DFT results

| compound | space group | theory | electron effective mass [electron masses] |
|---|---|---|---|
| C27H28AsI2PPd | P1, No. 1 | r²SCAN+rVV10 | 11.00 |
| FrBeF3 | Pnma, No. 62 | r²SCAN | 0.46 |
| BeSb2O6 | P42/mnm | r²SCAN | 0.32 |
| C19H11Br2NO | P-1, No. 2 | r²SCAN+rVV10 | 3.70 |